First-principles data

Compound & Symmetry & Functional & Magnetic moment per atom [μB per atom] \\
\hline
orthorhombic Bi2Pb3Te6 & Cmcm & r2SCAN+rVV10 & 0.0 \\